Calculated properties

Crystal & Symmetry & System & Functional & Remark & Result \\
\hline
BaRh3Ge2 & P6/mmm & - & r²SCAN+SOC & doubtful: the k-mesh, or the interpolation on it, may be too coarse & density of states within about 0.2 eV of the Fermi level 0.265 states/eV per atom \\
BaNi3 & R-3m & +1% uniaxial strain along [0001] & HSE & - & density of states within about 0.2 eV of the Fermi level 0.560 states/eV per atom; mean Fermi velocity 4.619 10⁵ m/s; energy relative to the unstrained cell 0.679 meV/atom; uniaxial stress, positive in tension 1.218 GPa \\
Ti2SiAsTe2 & P-4m2 & - & DFT-LDA & - & density of states within about 0.2 eV of the Fermi level 0.373 states/eV per atom \\
MoAu3 & R-3m & on the lattice of MoPd3 & DFT-LDA & - & density of states within about 0.2 eV of the Fermi level 0.606 states/eV per atom; mean Fermi velocity 5.634 10⁵ m/s \\
MgRuGa & Pmmm & - & HISS & - & density of states within about 0.2 eV of the Fermi level 0.287 states/eV per atom; mean Fermi velocity 7.861 10⁵ m/s; shear modulus (Hill average) 60.29 GPa; Young's modulus (Hill average) 153.9 GPa; Poisson's ratio (Hill average) 0.277; longitudinal speed of sound in a polycrystal 5.660 km/s \\
La2NiZn & Amm2 & +3% biaxial strain in the (001) plane, other dimensions held & GGA-PBEsol & - & density of states within about 0.2 eV of the Fermi level 1.041 states/eV per atom; mean Fermi velocity 2.238 10⁵ m/s; energy relative to the unstrained cell 13.48 meV/atom; mean in-plane stress, positive in tension 2.906 GPa \\
B19 WIr & Pmma & -2.25% biaxial strain in the (010) plane, other dimensions held & GGA-PBEsol & - & density of states within about 0.2 eV of the Fermi level 0.574 states/eV per atom; mean Fermi velocity 6.138 10⁵ m/s; energy relative to the unstrained cell 44.37 meV/atom; mean in-plane stress, positive in tension -22.77 GPa \\
NbWSe4 & Cm & - & r²SCAN+rVV10 & - & density of states within about 0.2 eV of the Fermi level 0.424 states/eV per atom \\
MnGaSi & I4/mmm & - & r²SCAN & - & density of states within about 0.2 eV of the Fermi level 0.458 states/eV per atom \\
TaWRu & Amm2 & - & WC & - & density of states within about 0.2 eV of the Fermi level 0.833 states/eV per atom \\
V & Fddd & - & LAK & - & density of states within about 0.2 eV of the Fermi level 1.209 states/eV per atom; mean Fermi velocity 3.951 10⁵ m/s \\
TaNbW3 & I4mm & - & GGA-PBEsol & - & density of states within about 0.2 eV of the Fermi level 0.491 states/eV per atom; shear modulus (Hill average) 110.2 GPa; Young's modulus (Hill average) 290.9 GPa; elastic constant C11 452.1 GPa; elastic constant C12 173.2 GPa; elastic constant C13 184.1 GPa \\